DFT results

methylated amorphous SiO2 (a model of SiOCH), with 2.8 Si-CH3 and 1.4 OH per nm², carrying the product of O-H* + RuCp2 → O-Ru(C5H5)* + CpH, reaction Ru(C5H5)* + H2 → RuH* + CpH, 1.45 nm² cell; r²SCAN+rVV10 (remark: not checked against measurements; a lower path may exist; a spin crossing wasn't calculated; its electronic state is in doubt; one patch of a glass that a learned potential made; the slab may have a lower form); activation barrier (from the adsorbed state) 1.45 eV; transition-state energy (relative to the separated reactants) 0.94 eV